Computed values

β-Sr2GeN2(010) surface, Sr termination above N by r2SCAN meta-GGA => out-of-plane displacement of outer strontium atoms (positive away from the slab centre) -0.07 Å
Ag2Au3Ga2(101) surface (C2/m), Ga termination above AgAu by r2SCAN meta-GGA => out-of-plane displacement of outer gallium atoms (positive away from the slab centre) 0.00 Å